We ran r2SCAN+rVV10 on the reaction B-C + H2O → B-OH + H-C of one molecule with one B-C bond in amorphous SiBCN with 8% H (modelled as Si28B24N54C8H10) (at one 1.6 Å bond picked as typical, with the attacked B bonded to 2 N and 1 C, and the leaving C to 4 B at angles of 108°, 118° and 119° to the bond, at the transition state) (remark: the glass is a bond-switching model) and found that its Bader charge on B at the site of attack is 2.24 e, its Bader charge on the leaving C atom is -2.32 e, its atoms-in-molecules (AIM) net charge of the molecule's oxygen is -1.37 e and its net Bader charge on the transferring H is 0.45 e. We ran r2SCAN+rVV10 on the reaction B-O + HCl → B-Cl + H-O of one molecule with one B-O bond in borophosphosilicate glass with three B and two P to 14 Si (modelled as Si28B6P4O75) (at one 1.36 Å bond picked as typical, with the attacked B bonded to 3 O, and the leaving O to 1 B and 1 Si at an angle of 137° to the bond, in the product) (remark: the glass is a bond-switching model; the attacked bond doesn't fully break) and found that its Bader charge on B at the site of attack is 2.36 e, its Bader charge on the leaving O atom is -1.53 e, its atoms-in-molecules (AIM) net charge of the molecule's chlorine is -0.74 e and its net Bader charge on the transferring H is 0.68 e. When the reaction B-O + NH3 → B-NH2 + H-O of one molecule with one B-O bond in borosilicate glass with four B to 15 Si (modelled as Si30B8O72) (at one 1.36 Å bond picked as typical, with the attacked B bonded to 3 O, and the leaving O to 1 B and 1 Si at an angle of 125° to the bond, in the product) is calculated with r2SCAN+rVV10 (remark: the glass is a bond-switching model), the Bader charge on B at the site of attack is 2.37 e, the Bader charge on the leaving O atom is -1.45 e, the atoms-in-molecules (AIM) net charge of the molecule's nitrogen is -1.62 e and the net Bader charge on the transferring H is 0.65 e.